Simulation summary

compound & symmetry & system & method & remark & result \\
\hline
CrTi2Ge2 & P4/mbm & Zr substituting for Ti, 1 in 12 & GGA-PBEsol & - & electronic density of states near the Fermi level (within about 0.4 eV) 0.617 states/eV per atom \\
KRuO3 & R-3m, #166 & - & GGA-PBEsol & - & electronic density of states near the Fermi level (within about 0.4 eV) 0.365 states/eV per atom \\
Sc4Ag2ZnCd & C2/m, #12 & - & r²SCAN-L & - & electronic density of states near the Fermi level (within about 0.4 eV) 0.943 states/eV per atom \\
U2Ni2Sn & P4/mbm, #127 & cobalt on the nickel site (Co_Ni), dopant: Co, 25% & GGA-PBEsol & - & electronic density of states near the Fermi level (within about 0.4 eV) 1.903 states/eV per atom; spin polarization near E_F 21.62 %; net spin magnetization integrated over the cell 2.337 μB; largest single-site spin moment (m_max) 0.544 μB \\
PuSi2 (plutonium disilicide) & P6/mmm, #191 & - & GGA-PBEsol & not the ground state & electronic density of states near the Fermi level (within about 0.4 eV) 1.985 states/eV per atom; spin polarization near E_F 69.59 %; largest single-site spin moment (m_max) 4.772 μB \\
Hf5Te8 & C2/m & I substituting for Te (site 1 of 3), 1 in 16 & r²SCAN+rVV10 & - & electronic density of states near the Fermi level (within about 0.4 eV) 0.472 states/eV per atom \\
MoCr2 & Fd-3m, #227 & - & r²SCAN-L & - & electronic density of states near the Fermi level (within about 0.4 eV) 1.335 states/eV per atom \\
Sc3IrGa5 & P31m, #157 & neutral vacancy on the gallium sublattice (V_Ga) (9-fold site), 27-site supercell & GGA-PBEsol & - & electronic density of states near the Fermi level (within about 0.4 eV) 0.441 states/eV per atom \\
Ti2Ru2NiAl & P3m1, #156 & - & HSE03 & - & electronic density of states near the Fermi level (within about 0.4 eV) 0.674 states/eV per atom \\
Hf8C3N4 & C2/m, #12 & silicon on the carbon site (Si_C) (site 1 of 2), on 1 of 6 sublattice sites & r²SCAN & - & electronic density of states near the Fermi level (within about 0.4 eV) 0.245 states/eV per atom \\
CaNiCu4 & P-6m2, #187 & neutral native calcium interstitial (Ca_i), 36-site supercell & v2-sregTM & - & electronic density of states near the Fermi level (within about 0.4 eV) 0.407 states/eV per atom \\
Nb4WSe10 & Cm, #8 & neutral vacancy on the niobium sublattice (V_Nb) (site 4 of 4), 45-site supercell & rev-vdW-DF2 & - & electronic density of states near the Fermi level (within about 0.4 eV) 0.610 states/eV per atom \\
TiAl3 (titanium trialuminide) & I4/mmm, #139 & rhenium on the titanium site (Re_Ti) (site 1 of 2), dopant: Re, 12.5% & r²SCAN & - & electronic density of states near the Fermi level (within about 0.4 eV) 0.410 states/eV per atom \\
Ni5Sn7 & I4mm, #107 & - & LDA & - & electronic density of states near the Fermi level (within about 0.4 eV) 0.456 states/eV per atom \\
Mn8In & I4/mmm, #139 & - & vdW-DF-cx & - & electronic density of states near the Fermi level (within about 0.4 eV) 1.250 states/eV per atom \\
Co2PdAl3 & P4/mmm, #123 & - & rVV10 & - & electronic density of states near the Fermi level (within about 0.4 eV) 0.460 states/eV per atom \\
V3Ru & Cmcm, #63 & tantalum on the vanadium site (Ta_V) (site 1 of 2), dopant: Ta, 4.17% & r²SCAN & - & electronic density of states near the Fermi level (within about 0.4 eV) 0.658 states/eV per atom \\
CaZnSi & P63/mmc, #194 & copper on the zinc site (Cu_Zn), on 1 of 8 sublattice sites & r²SCAN & - & electronic density of states near the Fermi level (within about 0.4 eV) 0.174 states/eV per atom \\
Cd3In & P4/mmm, #123 & at a (001) biaxial strain of +0.8% & HSE & - & electronic density of states near the Fermi level (within about 0.4 eV) 0.289 states/eV per atom \\
ZrMo2N3 & P63/mcm & - & r²SCAN+SOC & - & electronic density of states near the Fermi level (within about 0.4 eV) 0.461 states/eV per atom \\
Ti3Se & I-4, #82 & - & r²SCAN+SOC & - & electronic density of states near the Fermi level (within about 0.4 eV) 0.777 states/eV per atom \\
TiHf2NbTe8 & P1, #1 & - & r²SCAN+D3(BJ) & - & electronic density of states near the Fermi level (within about 0.4 eV) 0.443 states/eV per atom \\
Ba4Ga3Ge & Pmm2, #25 & neutral vacancy on the gallium sublattice (V_Ga) (site 2 of 3), 32-site supercell & r²SCAN & - & electronic density of states near the Fermi level (within about 0.4 eV) 0.809 states/eV per atom \\
Co3Si & P63/mmc & Cd substituting for Co, 1 in 18 & HISS & - & electronic density of states near the Fermi level (within about 0.4 eV) 0.333 states/eV per atom \\